Calculations on AlIn3N2P2 (Amm2) with HSE06 yield a formation energy of -0.13 eV atom⁻¹.

Calculations on InPt2Zr (Pmmm) with HSE06 yield a formation energy of -0.94 eV atom⁻¹.

With PBEsol, we obtain for AgLiS (Pmn21) a calculated band-gap energy of 0.87 eV.

Calculations on Mg6O8Ti (Fm-3m) (+1.5% strain applied along the [001] axis) with LDA yield a lowest zone-center optical phonon frequency (negative if imaginary) of 188.1 cm^-1.